Calculated properties

| Crystal | Space group | Case | Theory | Remark | Result |
|---|---|---|---|---|---|
| a-Ga-Zn-O (cation ratio Ga:Zn = 2:1) | - | Ga atom (bonded to 5 O; 3.90 Å from the defect) at interstitial H (charge -1; as H on metal; nearest metals Ga at 1.6 Å, Zn at 1.8 Å, Zn at 3.0 Å, Ga at 3.4 Å and Ga at 3.4 Å) | r2SCAN meta-GGA | not checked against measurements; a learned potential made the glass; usually not the lowest form at this charge; without the cell's charged background, about 0.2 eV higher per unit of positive charge; with the core hole its sign may differ | initial-state Ga 1s binding-energy shift (relative to its element's mean in the defect-free film) 0.13 eV; initial-state Ga 1s binding-energy shift (relative to the same atom without the defect) 0.05 eV |
| H/Si0.25Ge0.75(001)-(2×1) (covered except at the reacting site) | - | band of the wag of BH2 bonded to two Si (one mode per cell) at the reacting site after the step B2H6(g) → BH3* + BH3(g) (at the two atoms of one dimer (bare Si and bare Si)), 2.5 nm² cell | r2SCAN+rVV10 | the product may have lower forms | harmonic wavenumber 759 cm-1 |
| B4 zinc monoxide | - | Mn incorporated on the Zn sublattice (MnZn), neutral, 5 unpaired electrons | r2SCAN meta-GGA | - | distance from Mn to O (the 3 nearest O) 2.03 Å; stretching force constant between Mn and O (the 3 nearest O) 6.3 eV/Å²; distance from Mn to O (the 4th nearest O) 2.04 Å; stretching force constant between Mn and O (the 4th nearest O) 5.7 eV/Å² |
| atomic N adsorbed on hydroxylated MgO(111), with 13.1 bridging OH per nm² | - | coverage 1.09 per nm² | r2SCAN+rVV10 | at best metastable, as a reacted form is lower in r2SCAN+rVV10 | net Bader charge on the adsorbate -0.04 e; vacuum level shift on adsorption 0.14 eV; magnitude of the adsorbate's Hirshfeld spin moment 2.85 μB |
| a-Ga-Zn-O (cation ratio Ga:Zn = 5:1) | - | O atom (neighbours Ga at 1.91 Å (which has 5 O), Zn at 1.92 Å (5 O), Ga at 2.07 Å (5 O), Zn at 2.13 Å (5 O); 3.68 Å from the defect) at an O vacancy (charge 0; the missing O was bonded to 3 Ga; nearest metals Ga at 1.6 Å, Ga at 1.7 Å, Ga at 2.1 Å, Zn at 2.8 Å and Ga at 3.0 Å) | LAK with a full core hole on r2SCAN geometries | such values missed their lab check; a learned potential made the glass | shift of the onset of the O K-edge absorption (relative to the same atom without the defect) 0.02 eV; shift of the centroid of the O K-edge absorption (relative to the same atom without the defect) 0.34 eV |
| diamond-cubic germanium | - | S-F pair (S_Ge–F_i), net spin 1 μB at charge 0 and 0 μB at charge -1 | HISS | one charge is never the lowest (negative U); it has rearranged away from the named sites; from an extrapolated curve; such values missed their lab check | relaxation energy (charge -1, from the geometry of charge 0) 0.42 eV |
| clean NiAl(110) surface | - | ordered monolayer of the carboxylic acid C7H6O2 (R-COOH → RCOO* + ½ H2, R = phenyl), 3.46 molecules per nm², 2 per cell | BEEF-vdW on rev-vdW-DF2 geometries | this kind of calculation missed its lab check; such changes were mostly too negative | change in work function on coating -1.82 eV |
| Ge–Si bond oxidation in GeH3-SiH3 (SiGe cluster model) by aqueous H2SO5 | - | 3 further explicit waters, etchant at 1 mol/L, its parts already together, one-step oxidation | ωB97M-V/SMD//B3LYP-D4 | this method missed its lab check | Gibbs energy of the reactant complex relative to the separated reactants (25 °C) 28.7 kJ/mol; Gibbs energy of the transition state relative to the separated reactants (Ge-O forms, Si-O forms, Ge-Si breaks, O-O breaks and 2 H transfers, 25 °C) 131.5 kJ/mol; Gibbs energy of the product complex relative to the separated reactants (25 °C) -426.9 kJ/mol |
| clean TiN(100) | - | surface N atom (bonded to 5 Ti, and to Zr of the adsorbate; 0.1 Å above the adsorbate-free surface's top heavy atom) beside the adsorbed product of the step ZrCl4 → ZrCl3* + Cl*, coverage 0.86 per nm² | PBEsol ΔSCF on r2SCAN+rVV10 geometries | its lab check passed, but had no case like this; the product may have lower forms | core-level N 1s binding energy (from the Fermi level, calibrated to one measured line) 397.81 eV; core-level N 1s binding-energy shift (relative to the substrate's own line) 0.38 eV |
| CH3* on Ir(100) | - | - | r2SCAN+rVV10//rev-vdW-DF2 | the same calculation in rev-vdW-DF2 missed its lab check on binding energies | harmonic free energy of adsorption at 10 Pa (200 °C) -1.14 eV; harmonic free energy of adsorption at 10 Pa (300 °C) -0.89 eV; harmonic free energy of adsorption at 10 Pa (400 °C) -0.65 eV |
| rutile tin(IV) oxide | P42/mnm, No. 136 | Cr incorporated on the Sn sublattice (CrSn), neutral, 2 unpaired electrons, 1e20 defects/cm³, averaged over directions | PBEsol (partly with r2SCAN force constants) + T-matrix and Boltzmann transport | the same calculation in r2SCAN missed its lab check; leaves out scattering by the defect's spin or reorientation; sensitive to a small gap between the defect's levels | lattice thermal conductivity at 300 K (free paths limited by boundaries to 20 nm) 9.54 W/(m K); lattice thermal conductivity at 300 K (free paths limited by boundaries to 100 nm) 17.1 W/(m K); lattice thermal conductivity at 300 K (free paths limited by boundaries to 1000 nm) 25.9 W/(m K) |
| shorted capacitor of polar (Pca21) Hf0.5Zr0.5O2 (001) on Ti-ended TiN(111) and under Pd(111) | - | 8 cation planes thick, ordered alloy, rock-salt TiN and fcc Pd strained to fit the film, abrupt single-domain model, polarization counted from cubic fluorite, polarized away from the top interface, at the interface that the polarization points toward | r2SCAN+rVV10 | not checked against measurements; the top electrode is strained by up to 5.4%; the film became distorted at an interface; the film reconstructed here | areal density of contacts from the film's Zr to the electrode's Ti 13.9 per nm²; shortest length of contacts from the film's Zr to the electrode's Ti 2.91 Å; mean length of contacts from the film's Zr to the electrode's Ti 3.39 Å |
| the reaction SiFI3* → SiI3* + F* on Si-terminated HfSi(210) (axes b < c < a) | - | - | harmonic transition-state theory on r2SCAN+rVV10//rev-vdW-DF2 | the same calculation in rev-vdW-DF2 missed its lab check on barriers; it probably has a faster way to split | log10 of the reaction probability per collision from the gas (300 °C) 0.0 |
| orthorhombic (Pca2_1) HfO2(111) ferroelectric capacitor with Ru(0001) electrodes at zero bias | - | 6 cation planes thick, hcp Ru strained to fit the film, abrupt single-domain model, polarization counted from cubic fluorite, with 1/2 F added for each outermost cation at its top interface, at the bottom electrode | RPBE on r2SCAN+rVV10 geometries | the same calculation in r2SCAN+rVV10 missed its lab check; includes any change in the interface's bonding | change in the electron barrier on polarization switching (pointing away from the electrode minus toward it) -0.16 eV |
| unmodified tantalum (110) | - | ordered monolayer of the sulfonic acid C12H26O3S (R-SO3H → RSO3* + ½ H2, R = dodecyl), 3.72 molecules per nm², 2 per cell | rev-vdW-DF2 | - | number of gauche bonds in the tails 0 per cell; mean number of bonds to the surface 2.5 per molecule; mean bond length from the molecule's O to the surface's Ta 2.21 Å |
| a shorted capacitor of polar (Pca21) Hf0.5Zr0.5O2 (111) between Pt(111) electrodes | - | 6 cation planes thick, ordered alloy, fcc Pt strained to fit the film, abrupt single-domain model, polarization counted from cubic fluorite, with 1/2 H added for each outermost cation at its top interface, at the bottom electrode | PBEsol with a finer k-mesh on r2SCAN+rVV10 geometries | the same calculation in r2SCAN+rVV10 missed its lab check; an electrode reconstructed; includes any change in the interface's bonding | change in the electron barrier on polarization switching (pointing away from the electrode minus toward it) 0.06 eV |